| Crystal | Symmetry | Case | Theory | Result |
|---|---|---|---|---|
| SnCd3SeTe3 | Amm2 | +4.5% shear strain between [100] and [010] | PET-OMat-S (machine-learned potential) | strain energy 2.135 meV per atom; stress in shear 0.443 GPa |
| Ag2Cu2AlInGa2Se4Te4 | C2, no. 5 | under biaxial strain of +2% in the (100) plane | r2SCAN meta-GGA | strain energy 5.970 meV per atom; average in-plane stress (tensile positive) 1.801 GPa |
| IrSbTe | P213, no. 198 | under biaxial strain of +1% in the (111) plane | MACE-MPA-0+D3(BJ) (machine-learned potential) | strain energy 3.406 meV per atom; average in-plane stress (tensile positive) 2.436 GPa |
| MgHgPb2As4 | I-4, no. 82 | under biaxial strain of +1% in the (001) plane | MACE-MPA-0+D3(BJ) (machine-learned potential) | strain energy 0.489 meV per atom; average in-plane stress (tensile positive) 0.268 GPa |